Calculations on HfPt2O6 [Pnnm, no. 58] with HSE yield a computed Eg^dir of 2.40 eV.
With HSE06+D3, we obtain for SnCdAg2Te4 [I-42m, no. 121] a formation enthalpy of -0.21 eV atom⁻¹.
With r2SCAN's bands fitted to HSE06's (with spin-orbit coupling), we obtain for AgTe4 [C2, no. 5] (temperature: 600, bands: hse06, carriers: electrons, doping: 19) an energy gap Eg of the band structure used, at the HSE06+SOC level of 0.56 eV.
Calculations on the (100) surface of NbNaO2F2 [P2_1, no. 4] with r²SCAN yield a surface energy per unit area of 0.33 J m⁻².
With r²SCAN, we obtain for the (100) surface of Mo4SiO8 [F-43m, no. 216] a valence band maximum below the vacuum level of 3.43 eV.
With r²SCAN, we obtain for HfPtO4 [Pnma, no. 62] a theoretical density of 8.93 g cm⁻³, an E_hull (compound itself excluded from the hull) of 140 meV atom⁻¹ and a cohesive energy (E_coh) of 5.97 eV atom⁻¹.
Calculations on ThPtBi [F-43m] with r2SCAN+rVV10 yield a theoretical density of 12.95 g cm⁻³, an E_hull (compound itself excluded from the hull) of 160 meV atom⁻¹, a cohesive energy (E_coh) of 5.93 eV atom⁻¹ and a DOS(EF) of 1.07 per eV per atom.
Calculations on Pd4Mg4LiGeSb3 [R3m, no. 160] with GGA-PBEsol yield a bulk modulus K of 88 GPa.
With HSE, we obtain for CdGeAsP [I2_12_12_1, no. 24] (temperature: 300) a lattice thermal conductivity along the c axis at 300 K (BTE, HSE06) of 8.80 W m-1 K-1.
With r2SCAN+rVV10, we obtain for Zn3SbTe2 [P3m1] a net magnetic moment μ of 0.00 Bohr magnetons per atom.
Calculations on Se2S [C2, no. 5] (temperature: 300) with r2SCAN+rVV10 yield a phonon thermal conductivity along the c axis at 300 K from r2SCAN Boltzmann transport calculations of 3.88 W m-1 K-1.
With strained cells' levels (r2SCAN, without spin-orbit coupling), we obtain for BiLiCs2 [P6_3/mmc, no. 194] (temperature: 600, bands: hse06, carriers: holes, doping: 19) a DP constant for holes of 1.5 eV.
Calculations on the (11-20) surface of Zn2GeO4 [R-3] with r²SCAN yield a surface energy per unit area of 1.04 J m⁻².
Calculations on In2Ge3SiS2 [P3m1, no. 156] with r2SCAN+rVV10 yield a formation enthalpy of -0.34 eV atom⁻¹.
With r2SCAN+rVV10, we obtain for chalcopyrite ZnSnAs2 [I-42d] (no spin) a formation enthalpy of -0.25 eV atom⁻¹. When ZnSnAs2 (I-42d) is measured, the formation enthalpy is -58.6 kJ/mol.
Calculations on Y2Zr2O7 [Fd-3m] with r2SCAN0 yield an atomic volume of 12.9 Å³ per atom.
Calculations on h-RuHfP with GGA-PBEsol yield a rigidity modulus of 106 GPa and a Young's modulus E of 278 GPa.
With r2SCAN+rVV10, we obtain for HfTeS [P2/m] a net magnetic moment μ of 0.00 Bohr magnetons per atom.
With r2SCAN with the gap of HSE06, with independent particles, we obtain for aluminum tantalate (AlTaO4) [I4_1md, no. 109] an imaginary part of the film's refractive index at 193 nm of 0.99 and an optical constant n of the film at a wavelength of 193 nm of 2.66.
With r²SCAN, we obtain for Al3Zn3Ti2 [Pmmm, no. 47] a degree of cancellation of the positive thermal expansivity contribution by negative-γ phonon modes at T = 300 K (r2SCAN meta-GGA) of 0.00 % and an orientationally averaged coefficient of linear thermal expansion αL at 300 K from fully quasiharmonic r²SCAN calculations of 12.1 ppm/°C.
Calculations on NiNaIO6 [P312, no. 149] with r2SCAN+U yield a formation enthalpy of -0.84 eV atom⁻¹.
Calculations on ScSe [P-6m2] with r²SCAN yield a theoretical density of 4.96 g cm⁻³, a cohesive energy (E_coh) of 5.05 eV atom⁻¹ and a DOS(EF) of 0.278 per eV per atom.
Calculations on Zn2NiTi [F-43m, no. 216] with r²SCAN yield a formation enthalpy of -0.31 eV atom⁻¹.
With HSE, we obtain for TaDyON2 [Pna2_1, no. 33] (remark: 4f levels left out) a computed Eg of 2.52 eV.
Calculations on Tl6ZnCs6Ge6 [Pa-3, no. 205] with HSE yield a computed Eg^dir of 0.81 eV and a computed SOC-corrected band gap of 0.79 eV.
With r²SCAN, we obtain for TcPaGe [Pnma, no. 62] a current spin polarization (I_maj − I_min)/(I_maj + I_min) of 0.00 %, a min. plasma freq. over all directions of 1.33 eV, an ωp (maximum over directions) of 1.97 eV, a ρ0λ of 51.4 10⁻¹⁶ Ω m², a product of bulk resistivity and mean free path along the most favourable axis of 36.0 10⁻¹⁶ Ω m² and a ρλ figure of merit along the least favorable axis of 74.8 10⁻¹⁶ Ω m².
With r2SCAN+U, we obtain for CrMg3Li6Ge2O12 [Pm, no. 6] (remark: the magnetic order is undecided) a net magnetic moment μ of 0.08 Bohr magnetons per atom.
With r²SCAN, we obtain for RhAlSr2O6 [P6_3/mmc, no. 194] a bulk modulus K of 147 GPa.
With r²SCAN, we obtain for the (231) surface of AlCu4S5 [I-4, no. 82] a surface energy per unit area of 0.63 J m⁻².
With r2SCAN+rVV10, we obtain for InCu [P6_3/mmc, no. 194] a net magnetic moment μ of 0.00 Bohr magnetons per atom.
With r2SCAN+rVV10, we obtain for the (011) surface of CdZn3Sb2Te3 [P2221] a surface energy per unit area of 0.44 J m⁻².
Calculations on K2ZnSnTe4 [I-42m] (temperature: 300) with r2SCAN+rVV10 yield a phonon thermal conductivity along the c axis at 300 K from r2SCAN Boltzmann transport calculations of 2.57 W m-1 K-1.